Computed values

| Crystal | Space group | Theory | Bulk modulus [GPa] |
|---|---|---|---|
| Co2NiCu | P4mm | PBEsol | 216 |